DFT results

According to r2SCAN, a Zn atom (bonded to 6 O at 1.96 to 2.44 Å) in amorphous InGaZnO4 (cooled at 270 K/ps) (defect-free, quenched sample 7) (remark: such values missed their lab check; a learned potential made the glass) has a quadrupole coupling C_Q of ⁶⁷Zn of -19.1 MHz and a field-gradient asymmetry η of 0.21.